DFT results

1. (100)-oriented silicon with 10.2 × 10¹⁴ chlorine atoms/cm² added to its bare p(2×2) asymmetric-dimer surface, one impact of a neutral 50 eV Ar atom, incident along the normal, aimed at a point 0.1 Å from the middle of the widest gap between the top atoms, on a line that passes 0.29 Å from Cl 1.1 Å below the top and 0.60 Å from Si 3.0 Å below the top, slab at 0 K, depths below the host's highest atom, negative above it: r2SCAN molecular dynamics (remark: one trajectory, not a mean) kinetic energy of the slab (at 416.3 fs) 8.82 eV, kinetic energy of the slab (at 500.3 fs) 6.67 eV
2. reaction Al(CH3CH(CH2)CH3)* + H* → Al* + CH3CH(CH3)CH3* on Al-terminated D023-ZrAl3(110): harmonic transition-state theory on rev-vdW-DF2 (remark: this method missed its lab check on barriers) log10 of the forward rate constant in s⁻¹ (200 °C, per site at unit coverages) -6.1, log10 of the forward rate constant in s⁻¹ (300 °C, per site at unit coverages) -2.7, log10 of the forward rate constant in s⁻¹ (400 °C, per site at unit coverages) -0.4, log10 of the backward rate constant in s⁻¹ (300 °C, per site at unit coverages) -3.9
3. tetragonal (P42/nmc) ZrO2 with Tb on 18.8% of the cation sites and compensating vacancies on 4.69% of the O sites, stress-free, one quasi-random Zr26Tb6O61 cell: HSE06 (remark: not checked against measurements; the tetragonal cell is distorted, and is tetragonal only on average; nearer to cubic than to tetragonal) mean optical permittivity 4.54
4. interstitial boron at the commensurate interface between tetragonal-phase WSi2(110) and silicon-terminated 3C-SiC(111), one solute atom per 0.71 nm², matched at 4:9 surface cells, rotated by 0.2°, SiC strained by -1.7% and -2.5%: r²SCAN (remark: not checked against measurements; an idealized interface, with no sites tried inside the SiC; includes a transfer of charge that parted faces wouldn't have) free-surface segregation energy from an interstitial site in bulk WSi2 (negative if bound) (solute on the SiC fracture surface) -3.46 eV
5. substrate-free film of 8 cation planes cut parallel to (100) from a halite-type AlN crystal (Fm-3m), 2×2 cell, with 3 H2O taken up on each face per 32 Å² cell: LDA on r2SCAN+rVV10 geometries (remark: not checked against measurements; it may have no barrier to the lower form; sensitive to the arrangement of H; only metastable) magnitude of the difference between its faces' vacuum levels 0.00 eV
6. amorphous In-Ga-Zn oxide (In:Ga:Zn = 1:3:6), In atom (bonded to 5 O at 2.06 to 2.18 Å), defect-free, quenched sample 7: HSE06 on r2SCAN geometries (remark: such values missed their lab check, which had only other elements; a learned potential made the glass; the sign means little, as η is near 1) quadrupole coupling C_Q of ¹¹⁵In -88 MHz
7. amorphous form of In2O3, In atom (bonded to 6 O; 3.97 Å from the defect) at an O vacancy holding one H (charge -1; as H on metal; the missing O was bonded to 3 In; nearest metals In at 1.7 Å, In at 1.9 Å, In at 2.2 Å, In at 3.3 Å and In at 3.7 Å): r²SCAN (remark: not checked against measurements; a learned potential made the glass; the structure isn't a minimum in HSE06; it may ionize in a larger cell; metals trap two of the electrons, and in HSE06 such forms are almost never as stable as charge +1; without the cell's charged background, about 0.2 eV higher per unit of positive charge; with the core hole its sign may differ) initial-state In 1s binding-energy shift (relative to its element's mean in the defect-free film) -0.07 eV, initial-state In 1s binding-energy shift (relative to the same atom without the defect) 0.09 eV
8. a free-standing (101) film of 6 cation layers cut from anatase (I41/amd) TiO2, 2×1 cell, bare, doped with 2 Sm for Ti and 1 O vacancy per 39 Å² cell, dopants in the second cation layer: one-shot HSE06 on r2SCAN+rVV10 orbitals and geometries (remark: not checked against measurements; the k-mesh can miss a band edge; 4f levels left out) ionisation energy (face near the dopants) 7.82 eV, ionisation energy (far face) 8.39 eV
9. amorphous Ga-Zn oxide (Ga:Zn = 2:1), Ga atom (neighbours O at 1.80, 1.85, 1.88 and 1.93 Å; nearest metal Ga at 2.76 Å; 2.39 Å from the defect) at an O vacancy (charge +2; the missing O was bonded to 2 Ga and 1 Zn; nearest metals Ga at 2.0 Å, Ga at 2.4 Å, Zn at 2.9 Å, Ga at 3.0 Å and Zn at 3.7 Å): HSE06 on r2SCAN geometries (remark: such values missed their lab check; a learned potential made the glass; includes a lasting rearrangement of the glass) quadrupole coupling C_Q of ⁷¹Ga -17.8 MHz, field-gradient asymmetry η 0.84
10. bare amorphous Al2O3, C atom (in C4H12NSi; bonded to 3 H and Si; one of 2 alike) of reacted SiMe3(NMe2) (split into C4H12NSi (on Al and O) and CH3 (on Al)), coverage 0.90 per nm²: r2SCAN on r2SCAN+rVV10 geometries (remark: one small patch, and a learned potential made the glass; other products may be lower) Bader charge of C (ground state) -0.80 e, Bader charge of C (with the core hole, counting its charge) -1.43 e, adsorbate's gain of Bader electrons with the core hole (which overstates the charge transfer) 0.09, range of the initial-state C 1s shifts over the like atoms (highest less lowest) 0.15 eV
11. a shorted capacitor of polar (Pca21) ZrO2 (111) between Ru(0001) electrodes, 6 cation planes thick, hcp Ru strained to fit the film, abrupt single-domain model, polarization counted from cubic fluorite, with 1/2 O removed and 1/2 N added for each outermost cation at its top interface, polarized away from the top interface: TASK on r2SCAN+rVV10 geometries (remark: not checked against measurements) out-of-plane electric field in the film (negative if it opposes the polarization) 2.5 MV/cm
12. alpha-quartz silica [#154], N–Ge defect pair (N(O)–Ge(Si)), in its lowest form at each charge: r²SCAN (remark: the supercell may bias an open shell's anisotropy; not checked against measurements) lowest principal value of the elastic dipole (positive if it expands the crystal) (charge 0) 0.1 eV, middle principal value of the elastic dipole (positive if it expands the crystal) (charge 0) 0.9 eV, highest principal value of the elastic dipole (positive if it expands the crystal) (charge 0) 3.0 eV
13. decomposition of SiH2I2* to SiH2I* + I* over silicon-terminated tetragonal WSi2(112) with preadsorbed oxygen (12.9 atoms/nm²), 1.24 nm² cell: r2SCAN+rVV10//rev-vdW-DF2 (remark: not checked against measurements; the surface itself rearranges; it may split as it lands; may include a further rebuilding of the surface) reaction energy (each species adsorbed separately) -0.03 eV
14. BCl3/GaAs(100)(2×2) with As–S dimer termination, coverage 0.78 per nm², intact: r2SCAN+rVV10 (remark: not checked against measurements) adsorption energy (negative if bound) -0.64 eV
15. bare (110)-oriented Mo, gain peak (mostly the bend of NH bonded to C and two Mo) in the infrared difference spectrum (after less before, reacting groups only, field normal to the surface, 20 cm-1 line width) of the step aniline → NHPh* + H* (aniline dissociates at a bond to H), 1.1 nm² cell: r2SCAN+rVV10 (remark: such values missed their lab check in r2SCAN+rVV10; the product may have lower forms) harmonic wavenumber 1160 cm-1
16. clean Ta-terminated θ-TaN(0001), etch step CCl4(g) → CCl (on 3 Ta) + 3 Cl (each on 3 Ta) (CCl4 breaking its C-Cl bond), 0.89 nm² cell: r2SCAN+rVV10 (remark: not checked against measurements; no saddle was found; the surface is metastable, as it has a lower form) activation barrier (from the start of the path) 0.00 eV